Computed values

PBEsol on HSE06 geometries run on C (space group Fd-3m), Cu on C's site, charge -1, spin 1, about C2v symmetry, nucleus: C with 3 C at 1.47 to 1.50 Å and 1 Cu at 1.77 Å, 1.77 Å from the atom with the most spin, mean of 2 alike finished: isotropic ¹³C hyperfine coupling a = 3.24 MHz, axial ¹³C hyperfine coupling b (A∥ = a + 2b) = 7.57 MHz, net spin on the atom (in its Voronoi cell) = 0.125 electrons
PBEsol on HSE06 geometries run on 4H-CSi (space group P6₃mc), substitutional Mg on the Si site (MgSi), 4H polytype, charge -1, spin 1/2, on the quasi-cubic site of Si, about Cs symmetry, nucleus: C with 3 Si at 1.82 to 1.83 Å and 1 Mg at 2.08 Å, 3.45 Å from the atom with the most spin, mean of 2 alike (remark: a mean over unlike nuclei or directions) finished: isotropic ¹³C hyperfine coupling a = 4.71 MHz, axial ¹³C hyperfine coupling b (A∥ = a + 2b) = 7.72 MHz, net spin on the atom (in its Voronoi cell) = 0.079 electrons